{"formula": "formation of MoCl4 and HCl from MoCl5 and a free H atom via gas-phase abstraction", "xc": "ωB97X-D3(BJ)", "Δ_rS(298 K, 1 bar) [J/(mol K)]": 36.3, "ΔZPE_rxn [kJ/mol]": 12.9}